With RPBE ΔSCF on r²SCAN+rVV10 geometries, we obtain for a surface Ru atom (bonded to 9 Ru, and to C of the adsorbate; 1.2 Å below the adsorbate-free surface's top heavy atom) beside reacted Hf(MeCp)2Me(OMe) (split into C13H17HfO (on O) and CH3 (on Ru)) on O(2×2)/Ru(0001) surface with hcp-site O at 1/4 ML coverage (coverage 0.57 × 10¹⁴ cm⁻²) (remark: its lab check passed, but had no case like this; other products may be lower) an EB(Ru 3d5/2) (EF = 0, calibrated to one experimental line) of 279.66 eV and a ΔBE(Ru 3d5/2) vs. the substrate peak of -0.33 eV.